| Compound | System | Method | Remark | Result |
|---|---|---|---|---|
| Ge(110), with one H on each top Ge atom | etch step (*Ge)(*GeH)Ge(OH)2 + H2O(g) + NH3(g) → (*Ge)Ge(OH)3 + *GeH2 + NH3(g) (H2O breaking the Ge-Ge chain bond, with NH3 as the proton's relay; once the site has reacted with 1 H2O), 1.36 nm² cell | r²SCAN+rVV10 | its k-points omit Γ, so the gap may be too wide | energy of the highest occupied state of the initial slab, referenced to vacuum -5.01 eV; slab LUMO energy vs. vacuum before the reaction step -2.98 eV; vacuum-referenced energy of the slab's highest occupied state after reaction and desorption of any volatile product -4.91 eV |
| clean Al-adatom-reconstructed AlN(0001)-2×2 | reaction Zn(C2H5)2(g) → ZnC2H5* + C2H5* (dissociative adsorption; ZnC2H5 goes to the Al adatom and C2H5 to the Al rest atom) at an adatom and the nearest rest atom (bare Al and bare Al), 1.00 nm² surface cell | r²SCAN+rVV10 | its k-points omit Γ, so the gap may be too wide | energy of the slab's highest occupied state with respect to vacuum prior to reaction -4.51 eV; energy of the slab's lowest unoccupied state relative to the vacuum level before reaction -3.00 eV |
| Si2N2O (amorphous, surface groups per nm²: 1.7 NH2, 3.4 OH, 3.4 NH) | etch step (*N)(*O)2Si(NH2) + HF(g) + H2O(g) → (*O)2SiF(NH2) + *NH + H2O(g) (HF breaking the Si-N back bond, with H2O as the proton's relay), at the Si atom initially bonded to two O (1.63, 1.64 Å) and two N (1.71, 1.72 Å), 1.72 Å bond cleaved, 1.18 nm² surface cell | r²SCAN+rVV10 | its edge-sharing tetrahedra may be unusually reactive; one patch of a glass that a learned potential made; one site of one small amorphous model; the surface is metastable, as it has a lower form | vacuum-referenced energy of the slab's highest occupied state after reaction and desorption of any volatile product -5.55 eV; slab LUMO energy vs. vacuum after reaction, with any gas-phase product removed -1.13 eV; change in outward dipole moment per cell after the reaction step and removal of any gaseous product, relative to the surface before the step 0.03 e Å |
| bare rutile GeO2(110) | etch step Cl2(g) → Cl (on 1 Ge) + Cl (on 1 O) (Cl2 breaking its Cl-Cl bond), 1.07 nm² cell | r²SCAN+rVV10 | sensitive to the slab's thickness | energy of the highest occupied state of the initial slab, referenced to vacuum -8.28 eV; slab LUMO energy vs. vacuum before the reaction step -6.02 eV; change Δp in the outward component of the cell's electric dipole moment from the starting surface to the activated complex 0.08 e Å |
| hydroxylated α-Al2O3(0001) surface with 15.3 nm⁻² of bridging OH | reaction O-H* + AlMeCl2 → O-AlCl2* + CH4 (first ligand exchange), 1.37 nm² surface cell | r²SCAN+rVV10 | - | E_HOMO − E_vac of the slab after the reaction step with any gaseous product removed -6.90 eV; energy of the slab's lowest unoccupied state relative to the vacuum level after reaction and removal of any gas-phase product -1.67 eV; change in outward dipole moment per cell from the pre-reaction to the post-reaction surface (any gaseous product removed) -1.15 e Å |
| (2×1) Si0.5Ge0.5(100) with one chlorine atom chemisorbed on each atom of the surface dimers | etch step H(g) → H (on the site's neighbour Ge), with the surface's Si-Ge parted (the first reaction of H• near the Si-Ge back bond of (*Ge)2SiCl2; once the site has reacted with 1 Cl2), near the site: one Ge that starts bonded to Si at 2.37, Si at 2.39, Si at 2.42 and Ge at 2.47 Å, 1.22 nm² cell | r²SCAN+rVV10 | includes the strain of a crowded layer; its k-points omit Γ, so the gap may be too wide; one random arrangement of the alloy | energy of the highest occupied state of the initial slab, referenced to vacuum -6.28 eV; slab LUMO energy vs. vacuum before the reaction step -4.81 eV |
| β-Si3N4(0001) with NH2 at 6.0 × 10¹⁴ cm⁻² and NH at 6.0 × 10¹⁴ cm⁻² | reaction N-H* + SiH2(NMe2)2 → N-SiH2(NMe2)* + HNMe2 (first ligand exchange), 1.50 nm² surface cell | r²SCAN+rVV10 | - | energy of the slab's highest occupied state with respect to vacuum prior to reaction -4.24 eV; energy of the slab's lowest unoccupied state relative to the vacuum level before reaction -0.54 eV; change in outward electric dipole moment per cell on forming the activated complex from the unreacted surface -0.34 e Å |
| silicon (001)-2x1 passivated with chlorine except at the sites involved | reaction I* + H* → HI(g) (recombinative desorption) at the two atoms of one dimer (Si-I and Si-H), 2.36 nm² surface cell | r²SCAN+rVV10 | its k-points omit Γ, so the gap may be too wide | energy of the slab's highest occupied state with respect to vacuum prior to reaction -6.29 eV; energy of the slab's lowest unoccupied state relative to the vacuum level before reaction -4.44 eV; E_HOMO − E_vac of the slab after the reaction step with any gaseous product removed -6.06 eV; energy of the slab's lowest unoccupied state relative to the vacuum level after reaction and removal of any gas-phase product -4.90 eV |
| 4H-SiC(0001):H (1 H per top Si) | etch step (*C)3SiH + Cl(g) → (*C)3Si• + HCl(g) (Cl• taking H), 0.98 nm² supercell | r²SCAN+rVV10 | on the hexagonally stacked one of this polytype's two terraces | energy of the highest occupied state of the initial slab, referenced to vacuum -6.13 eV; slab LUMO energy vs. vacuum before the reaction step -3.29 eV; vacuum-referenced energy of the slab's highest occupied state after reaction and desorption of any volatile product -5.37 eV; slab LUMO energy vs. vacuum after reaction, with any gas-phase product removed -3.63 eV |
| amorphous SiO2 with 4.1 OH per nm² | reaction O-H* + SiMe2Cl2 → O-SiMe2Cl* + HCl (first ligand exchange), 1.45 nm² cell | r²SCAN+rVV10 | one patch of a glass that a learned potential made | energy of the slab's highest occupied state with respect to vacuum prior to reaction -8.14 eV; energy of the slab's lowest unoccupied state relative to the vacuum level before reaction -1.94 eV; change in outward electric dipole moment per cell on forming the activated complex from the unreacted surface -0.12 e Å |
| monoclinic HfO2(001) hydroxylated to 7.6 bridging OH/nm² | reaction O-TaCl4* + H2O → O-TaCl3(OH)* + HCl (co-reactant's ligand exchange; following O-H* + TaCl5 → O-TaCl4* + HCl; the grafted Ta is bonded to two O of the surface), 1.06 nm² surface cell | r²SCAN+rVV10 | - | energy of the slab's highest occupied state with respect to vacuum prior to reaction -7.82 eV; energy of the slab's lowest unoccupied state relative to the vacuum level before reaction -4.25 eV |